Calculated properties

- B1 zinc telluride: PET-MAD-S 1.6 (machine-learned potential) bulk modulus B 55 GPa [experiment: ZnTe (zincblende, F-43m): bulk modulus = 51 GPa]
- CuAu-ordered Ga2AsP (space group P-4m2): MACE-MPA-0 (machine-learned potential) bulk modulus B 76 GPa
- Co4AlFe3 (space group Im-3m): EAM (force field) bulk modulus B 169 GPa
- Cs2Na2PBr (space group P4mm): PET-OMat-S (machine-learned potential) bulk modulus B 12 GPa
- Ca2CrWO8 (space group I-4m2): SevenNet-0 (machine-learned potential) bulk modulus B 61 GPa
- Mn3ZnF8 (space group P2/m): SevenNet-0 (machine-learned potential) bulk modulus B 82 GPa
- CoNi4Cu (space group Cm): EAM (force field) bulk modulus B 158 GPa
- Cs2SnBr3Cl3 (space group Fmm2): DFT-PBEsol bulk modulus B 11 GPa
- MgCd2ZnTe2S2 (space group P1): PET-OMat-S (machine-learned potential) bulk modulus B 45 GPa
- Pt2NiCu9 (space group P4/mmm): EAM (force field) bulk modulus B 152 GPa
- ordered Zr0.5Ti0.5Si (space group Pmn21): PET-OMat-S (machine-learned potential) bulk modulus B 140 GPa
- Pd6Si2Ge (space group P-6): PET-OMAD-S (machine-learned potential) bulk modulus B 181 GPa